Calculated properties

GGA-PBEsol gives rhombohedral Nb2Co3Cu in R-3m, No. 166 a C33 of 412.8 GPa, a C44 of 90.88 GPa, a polycrystalline Poisson's ratio ν (Hill average) of 0.303, an isotropic aggregate VP of 6.422 km s⁻¹, an aggregate shear-wave velocity VS of 3.417 km s⁻¹ and a θD from elastic constants of 489.9 K. GGA-PBEsol predicts that rhombohedral scandium aluminate (ScAlO3) in R-3, No. 148 has a C33 of 326.5 GPa, a C44 of 106.9 GPa, a polycrystalline Poisson's ratio ν (Hill average) of 0.293, an isotropic aggregate VP of 9.288 km s⁻¹, an aggregate shear-wave velocity VS of 5.022 km s⁻¹ and a θD from elastic constants of 773.8 K. Measurements on ScAlO3 (perovskite, Pnma) find a longitudinal speed of sound of 10.08 km/s (isotropic aggregate) and a transverse speed of sound of 5.72 km/s (isotropic aggregate value).